Calculated properties

Crystal	Method	Remark	Result
the gas-phase protolysis Ta(OH)2Br3 + H2O → Ta(OH)3Br2 + HBr	PW6B95-D3(BJ)//ωB97X-D3(BJ)	the same calculation in ωB97M-V missed its lab check on activation energies; a lower saddle may exist	transition-state enthalpy at 298 K (relative to the separated reactants, singlet path, step 1 of 2) -1.6 kJ/mol
homogeneous gas reaction in which WH(O)F3 and BH3 swap ligands to yield WH2(O)F2 and BH2F	CCSD(T)//ωB97X-D3(BJ)	not checked against measurements; its basis overbinds saddles with such heavy atoms, so the barrier is probably too low	transition-state enthalpy at 298 K (relative to the separated reactants, singlet path, step 2 of 2) -51.4 kJ/mol